Task: estimate the HSE06 result for the Ga(Si)–V(Si) center in diamond cubic Si (charge 0, spin 1/2, about Cs symmetry, nucleus: Si with 4 Si at 2.36 Å, 3.83 Å from the atom with the most spin) (remark: the isotropic part lacks core polarization).
Answer: smallest-magnitude principal value of the ²⁹Si hyperfine tensor -20.5 MHz, ²⁹Si hyperfine parameter A2 (principal values ordered by magnitude) -21.3 MHz and largest-magnitude principal value of the ²⁹Si hyperfine tensor -33.7 MHz

Task: estimate the HSE06 result for the V(Si) defect in 4H-SiC (4H polytype, charge -2, spin 1, on the quasi-cubic site of Si, about Cs symmetry, nucleus: Si with 4 C at 1.82 to 1.90 Å, 3.69 Å from the atom with the most spin, mean of 2 alike) (remark: not fully relaxed; the isotropic part lacks core polarization).
Answer: smallest-magnitude principal value of the ²⁹Si hyperfine tensor 12.8 MHz, ²⁹Si hyperfine parameter A2 (principal values ordered by magnitude) 12.9 MHz and largest-magnitude principal value of the ²⁹Si hyperfine tensor 13.4 MHz

Q: What does HSE06 give for the Cu(i) defect in zinc-blende Si0.5Ge0.5 in F-43m (an ordered alloy, charge 0, spin 1/2, about Td symmetry, nucleus: Si with 4 Ge at 2.40 Å, 7.21 Å from the atom with the most spin, mean of 4 alike) (remark: probably depends on the cell's size; rough, as it's sensitive to the k-mesh; the isotropic part lacks core polarization)?
A: The smallest-magnitude principal value of the ²⁹Si hyperfine tensor is -9.16 MHz, the ²⁹Si hyperfine parameter A2 (principal values ordered by magnitude) is -9.16 MHz and the largest-magnitude principal value of the ²⁹Si hyperfine tensor is -9.38 MHz.

Q: What does HSE06 give for the C(O) defect in quartz (SiO2) in P3_221 (charge -1, spin 1/2, about C1 symmetry, nucleus: Si with 3 O at 1.65 to 1.66 Å and 1 C at 1.74 Å, 1.74 Å from the atom with the most spin) (remark: the isotropic part lacks core polarization)?
A: The smallest-magnitude principal value of the ²⁹Si hyperfine tensor is 38.1 MHz, the ²⁹Si hyperfine parameter A2 (principal values ordered by magnitude) is 48.5 MHz and the largest-magnitude principal value of the ²⁹Si hyperfine tensor is 50.4 MHz.

Q: What does HSE06 give for Sn on Si's site in beta-Si3N4 in P63/m (charge -1, spin 1/2, about Cs symmetry, nucleus: Si with 4 N at 1.68 to 1.76 Å, 3.07 Å from the atom with the most spin, mean of 2 alike) (remark: this charge is never the stable one; the isotropic part lacks core polarization)?
A: The smallest-magnitude principal value of the ²⁹Si hyperfine tensor is 6.39 MHz, the ²⁹Si hyperfine parameter A2 (principal values ordered by magnitude) is 7.49 MHz and the largest-magnitude principal value of the ²⁹Si hyperfine tensor is 8.10 MHz.